Calculated properties

* amorphous InGaZnO4, O atom (bonded to 2 Ga and 1 Zn; 3.20 Å from the defect) at an O vacancy (charge 0; the missing O was bonded to 1 Ga and 2 Zn; nearest metals Zn at 1.8 Å, Zn at 2.4 Å, Ga at 3.5 Å, Zn at 3.6 Å and Zn at 3.6 Å): r2SCAN (remark: such values missed their lab check; a learned potential made the glass; it may ionize in a larger cell; includes a lasting rearrangement of the glass) oxygen-17 quadrupolar coupling C_Q 4.49 MHz, asymmetry parameter of the nuclear quadrupole interaction 0.79
* 3C-SiC [#216], iodine on the carbon site: HSE06 ZPL position for hole capture by a center of charge +2 1.36 eV, reorganisation energy λ for hole capture by a centre of charge +2 0.13 eV, average phonon energy for hole capture in charge state +2 76 meV, Huang–Rhys factor (lower bound) for hole capture in the +2 charge state 1.7, classical hole capture barrier from the configuration coordinate diagram (initial charge +2) 2.91 eV, emission peak energy for radiative hole capture in charge state +2 1.23 eV